DFT (r2SCAN) predicts that SrLa2Ga6 in P6/mmm has a ρ_calc of 5.93 g/cc, an energy above the convex hull of competing phases of 10 meV/atom, an E_coh per atom of 3.70 eV per atom and a D(EF) of 0.47 per eV per atom.
DFT (r2SCAN) predicts that the Sr-La-Ni-In compound SrLa4Ni6In11 in Cmmm has a ρ_calc of 7.72 g/cc, an energy above the convex hull of competing phases of 10 meV/atom, an E_coh per atom of 3.76 eV per atom and a D(EF) of 0.35 per eV per atom.
DFT (r2SCAN) gives the samarium magnesium platinum oxide Sm2MgPtO6 in P2_1/c a ρ_calc of 8.59 g/cc and an energy above the convex hull of competing phases of -21 meV/atom.
r2SCAN+rVV10 predicts that the tin arsenide Sn4As3 in I-43d has a ρ_calc of 6.83 g/cc, an energy above the convex hull of competing phases of 169 meV/atom, an E_coh per atom of 3.21 eV per atom and a D(EF) of 0.58 per eV per atom.
r2SCAN+U predicts that the chromium molybdenum fluoride CrMoF6 in R-3 has a ρ_calc of 4.23 g/cc and an energy above the convex hull of competing phases of -6 meV/atom.
DFT (r2SCAN) predicts that the platinum thallium phosphide Pt5TlP in P4/mmm has a ρ_calc of 17.82 g/cc, an energy above the convex hull of competing phases of -9 meV/atom, an E_coh per atom of 5.13 eV per atom and a D(EF) of 0.19 per eV per atom.
r2SCAN+rVV10 gives NdHBr2 in P63/mmc a ρ_calc of 5.28 g/cc and an energy above the convex hull of competing phases of -57 meV/atom.
DFT (r2SCAN) gives BaGaBi2 in Cmcm a ρ_calc of 7.43 g/cc, an energy above the convex hull of competing phases of 115 meV/atom, an E_coh per atom of 2.88 eV per atom and a D(EF) of 0.59 per eV per atom.
Measurements on PbSc2S4 (orthorhombic) find a density of 4.711 g/cm³ (X-ray density). DFT (r2SCAN) predicts that PbSc2S4 in Pnma has a ρ_calc of 4.65 g/cc, an energy above the convex hull of competing phases of -5 meV/atom and an E_coh per atom of 5.01 eV per atom.
DFT (r2SCAN) predicts that WMo2 in Fmmm has a ρ_calc of 13.21 g/cc, an energy above the convex hull of competing phases of 6 meV/atom, an E_coh per atom of 6.41 eV per atom and a D(EF) of 0.48 per eV per atom.
DFT (r2SCAN) gives the calcium gold germanide Ca3AuGe3 in Pmmn a ρ_calc of 5.23 g/cc, an energy above the convex hull of competing phases of 60 meV/atom, an E_coh per atom of 3.76 eV per atom and a D(EF) of 0.25 per eV per atom.
hybrid DFT (HSE06) predicts that the yttrium copper selenide Y2Cu2Se in R-3m has a ρ_calc of 5.99 g/cc and an energy above the convex hull of competing phases of 32 meV/atom.